{"compound": "A15 AuTa₃", "space_group": "#223", "method": "r2SCAN-L", "D(E) averaged from about 0.2 eV below to about 0.2 eV above E_F [states/eV per atom]": 1.457}